Calculated properties

With DD-RSH-CAM, we obtain for P_Zr in monoclinic zirconia a nearest-neighbour distance d_NN of P (neighbour: O), charge +1 of 1.51 angstrom, a P dopant offset from the lattice site at q = +1 of 0.70 angstrom, a nearest-neighbour distance d_NN of P (neighbour: O), charge -1 of 1.62 angstrom and a P dopant offset from the lattice site at q = -1 of 0.64 angstrom.

With HSE06 hybrid DFT, we obtain for the B_Ge-V_Si complex in zincblende Si0.5Ge0.5 in F-43m, #216 (an ordered alloy, charge -1, spin 1, about C3v symmetry, nucleus: Si with 4 Ge at 2.40 to 2.42 Å, 2.42 Å from the atom with the most spin, mean of 6 alike) (remark: the ground state is unsure) a ∫(ρ↑ − ρ↓) dV over the atom's Voronoi cell of 0.060 electrons, an integrated s spin density inside the atomic PAW sphere of 0.004 electrons, a net p-electron spin within the atom's projector augmented-wave sphere of 0.017 electrons and a d-projected spin magnetization within the atom's PAW sphere of 0.003 electrons.